DFT results

The reaction H* + H* → H2(g) (recombinative desorption) at neighbouring atoms of two dimers in one row (Si-H and Si-H) on H-covered 2×1 Si0.5Ge0.5(001) surface (cell cross-section 2.46 nm² parallel to the surface) was studied in ωB97M-V//r2SCAN+rVV10 (remark: r2SCAN+rVV10 missed its lab check on barriers; one random arrangement of the alloy), where its activation energy E_a equals 2.86 eV, its energy barrier of the reverse surface reaction, from adsorbed products equals 0.17 eV and its overall energy barrier including desorption (largest rise from any state to a later one) equals 2.86 eV.

The reaction SiMe3Cl → SiC3H9* + Cl* (SiMe3Cl = chlorotrimethylsilane) on bare W(110) (1.13 nm² cell) was studied in optB88-vdW//r2SCAN+rVV10 (remark: r2SCAN+rVV10 missed its lab check on barriers), where its activation energy E_a referenced to the adsorbed state equals 0.57 eV and its transition-state energy referenced to the reactants at infinite separation equals -0.16 eV.

Within ωB97M-V//r2SCAN+rVV10 with a CCSD(T) cluster correction, the reaction H2(g) + Cl* → H* + HCl(g) (exchange with a surface group; the two bonds swap partners) at a surface Ge atom on Cl-covered Ge(110) (cell cross-section 1.36 nm² parallel to the surface) (remark: not checked against measurements; a higher saddle may lie on the way; includes the strain of a crowded layer) is found to have an E_a (relative to the adsorbed state) of 2.13 eV, an apparent barrier referenced to separated reactants of 2.07 eV and an energy barrier of the reverse surface reaction, from adsorbed products of 2.18 eV.

Within r2SCAN+rVV10, the etch step *Ti + *NH2 + HCl(g) → *Ti-Cl + NH3(g) (HCl turning NH2 into NH3; once the site has reacted with 2 HCl) on bare TiN(100) (1.16 nm² cell) (remark: not checked against measurements; no saddle was found; the barrier from the intact adsorbed state is unknown) is found to have a reaction barrier with respect to the path's starting point of 0.00 eV.